Calculated properties

amorphous In-Ga-Zn oxide (In:Ga:Zn = 2:3:1), O atom (bonded to 2 In and 2 Ga at 1.85 to 2.38 Å), defect-free, quenched sample 7 | LAK on r²SCAN geometries (remark: such values missed their lab check; a learned potential made the glass) | quadrupole coupling C_Q of ¹⁷O: -3.85 MHz
non-crystalline In–Ga–Zn oxide with [In]:[Ga]:[Zn] = 2:1:2, O atom (bonded to 2 Ga and 2 Zn; 2.98 Å from the defect) at an O vacancy holding one H (charge +1; as H on metal; the missing O was bonded to 2 In and 1 Zn; nearest metals In at 2.0 Å, Zn at 2.1 Å, In at 2.1 Å, Zn at 2.9 Å and Ga at 3.6 Å) | r2SCAN (remark: such values missed their lab check; a learned potential made the glass) | quadrupole coupling C_Q of ¹⁷O: -2.52 MHz | field-gradient asymmetry η: 0.42
non-crystalline In–Ga–Zn oxide with [In]:[Ga]:[Zn] = 5:1:3, O atom (bonded to 2 In and 2 Zn; 2.84 Å from the defect) at an O vacancy with one H 2.5 Å away (charge -1; as H on metal; the missing O was bonded to 3 In and 1 Zn; the metals nearest to the vacant site are In at 1.6 Å, In at 1.8 Å, Zn at 2.7 Å, In at 2.7 Å and In at 3.3 Å) | LAK on r²SCAN geometries (remark: such values missed their lab check; a learned potential made the glass; metals trap two of the electrons, and in HSE06 such forms are almost never as stable as charge +1) | quadrupole coupling C_Q of ¹⁷O: 2.14 MHz
amorphous ternary oxide containing indium and zinc in a mole ratio of 1 to 5, O atom (bonded to 1 In and 4 Zn; 3.03 Å from the defect) at an O vacancy (charge 0; the missing O was bonded to 1 In and 3 Zn; nearest metals Zn at 1.5 Å, Zn at 2.0 Å, Zn at 2.4 Å, In at 2.5 Å and Zn at 3.1 Å) | r2SCAN (remark: such values missed their lab check; a learned potential made the glass) | quadrupole coupling C_Q of ¹⁷O: -4.00 MHz | field-gradient asymmetry η: 0.23
amorphous In-Ga oxide (In:Ga = 1:5), O atom (bonded to 1 In and 2 Ga; 3.06 Å from the defect) at an O vacancy (charge 0; the missing O was bonded to 3 Ga; nearest metals Ga at 1.9 Å, Ga at 2.2 Å, Ga at 2.4 Å, Ga at 2.6 Å and Ga at 3.9 Å) | r2SCAN (remark: such values missed their lab check; a learned potential made the glass; the sign means little, as η is near 1) | quadrupole coupling C_Q of ¹⁷O: -4.83 MHz | field-gradient asymmetry η: 0.93
amorphous ternary oxide containing gallium and zinc in a mole ratio of 2 to 1, O atom (bonded to 2 Ga and 1 Zn; 3.71 Å from the defect) at interstitial H (charge -1; as a hydroxyl; nearest metals Zn at 2.3 Å, Ga at 2.4 Å, Ga at 2.5 Å, Zn at 2.6 Å and Ga at 3.3 Å) | r2SCAN (remark: such values missed their lab check; a learned potential made the glass; it may ionize in a larger cell; metals trap two of the electrons) | quadrupole coupling C_Q of ¹⁷O: 3.96 MHz | field-gradient asymmetry η: 0.35
amorphous ternary oxide containing gallium and zinc in a mole ratio of 5 to 1, O atom (bonded to 2 Ga and 1 Zn; 3.93 Å from the defect) at interstitial H (charge +1; as a hydroxyl; nearest metals Ga at 2.5 Å, Ga at 2.6 Å, Ga at 2.6 Å, Ga at 2.7 Å and Ga at 3.3 Å) | r2SCAN (remark: such values missed their lab check; a learned potential made the glass; includes a lasting rearrangement of the glass) | quadrupole coupling C_Q of ¹⁷O: 6.08 MHz | field-gradient asymmetry η: 0.84
amorphous ternary oxide containing indium and gallium in a mole ratio of 3 to 1, O atom (bonded to 2 In and 1 Ga; 2.53 Å from the defect) at interstitial H (charge -1; as H on metal; nearest metals Ga at 1.7 Å, In at 2.0 Å, Ga at 2.6 Å, In at 3.6 Å and Ga at 3.7 Å) | r2SCAN (remark: such values missed their lab check; a learned potential made the glass; usually not the lowest form at this charge) | quadrupole coupling C_Q of ¹⁷O: 5.78 MHz | field-gradient asymmetry η: 0.32
amorphous In-Zn oxide (In:Zn = 2:1), O atom (bonded to 2 In and 2 Zn; 3.97 Å from the defect) at interstitial H (charge +1; as a hydroxyl; nearest metals Zn at 2.5 Å, In at 2.6 Å, In at 2.6 Å, Zn at 2.7 Å and In at 2.8 Å) | HSE06 on r²SCAN geometries (remark: such values missed their lab check; a learned potential made the glass) | quadrupole coupling C_Q of ¹⁷O: -2.46 MHz
non-crystalline In–Ga–Zn oxide with [In]:[Ga]:[Zn] = 1:1:4, O atom (bonded to 1 In and 3 Zn; 2.91 Å from the defect) at an O vacancy with one H 4.2 Å away (charge -1; as H on metal; the missing O was bonded to 4 Zn; the metals nearest to the vacant site are Zn at 1.5 Å, Zn at 1.7 Å, In at 2.1 Å, Zn at 2.7 Å and Zn at 3.3 Å) | HSE06 on r²SCAN geometries (remark: such values missed their lab check; a learned potential made the glass; it may ionize in a larger cell; metals trap two of the electrons, and in HSE06 such forms are almost never as stable as charge +1; the sign means little, as η is near 1) | quadrupole coupling C_Q of ¹⁷O: 2.94 MHz
amorphous-phase In$_2$O$_3$, O atom (bonded to 4 In at 2.05 to 2.36 Å), defect-free, melt-quenched sample 5 | LAK on r²SCAN geometries (remark: such values missed their lab check; a learned potential made the glass) | quadrupole coupling C_Q of ¹⁷O: 2.42 MHz
non-crystalline In–Ga–Zn oxide with [In]:[Ga]:[Zn] = 2:1:3, O atom (bonded to 2 In and 2 Zn at 1.91 to 2.25 Å), defect-free, melt-quenched sample 3 | r²SCAN with semicore states (remark: such values missed their lab check; a learned potential made the glass) | quadrupole coupling C_Q of ¹⁷O: -1.72 MHz
amorphous ternary oxide containing gallium and zinc in a mole ratio of 1 to 5, O atom (bonded to 3 Zn; 3.37 Å from the defect) at interstitial H (charge +1; as a hydroxyl; nearest metals Zn at 2.3 Å, Zn at 2.3 Å, Zn at 2.5 Å, Zn at 2.6 Å and Zn at 2.6 Å) | HSE06 on r²SCAN geometries (remark: such values missed their lab check; a learned potential made the glass) | quadrupole coupling C_Q of ¹⁷O: 4.66 MHz
non-crystalline In–Ga–Zn oxide with [In]:[Ga]:[Zn] = 1:3:2, O atom (bonded to 3 Ga; 2.76 Å from the defect) at an O vacancy (charge +2; the missing O was bonded to 2 Ga and 1 Zn; nearest metals Ga at 2.0 Å, Zn at 2.2 Å, Ga at 2.2 Å, Ga at 2.9 Å and Ga at 2.9 Å) | r2SCAN (remark: such values missed their lab check; a learned potential made the glass) | quadrupole coupling C_Q of ¹⁷O: 6.01 MHz | field-gradient asymmetry η: 0.18
amorphous InGaZnO4, O atom (bonded to 2 In, 1 Ga and 1 Zn; 2.77 Å from the defect) at an O vacancy with one H 2.2 Å away (charge -1; as H on metal; the missing O was bonded to 1 In, 1 Ga and 1 Zn; the metals nearest to the vacant site are In at 1.6 Å, Ga at 1.7 Å, Zn at 2.5 Å, Zn at 2.7 Å and Ga at 3.7 Å) | HSE06 on r²SCAN geometries (remark: such values missed their lab check; a learned potential made the glass; metals trap two of the electrons, and in HSE06 such forms are almost never as stable as charge +1) | quadrupole coupling C_Q of ¹⁷O: -3.25 MHz
non-crystalline In–Ga–Zn oxide with [In]:[Ga]:[Zn] = 10:1:1, O atom (bonded to 4 In; 2.70 Å from the defect) at interstitial H (charge -1; as H on metal; nearest metals In at 1.8 Å, In at 2.6 Å, In at 2.9 Å, In at 3.0 Å and In at 3.1 Å) | r2SCAN (remark: such values missed their lab check; a learned potential made the glass; the structure isn't a minimum in HSE06; usually not the lowest form at this charge) | quadrupole coupling C_Q of ¹⁷O: 1.11 MHz | field-gradient asymmetry η: 0.78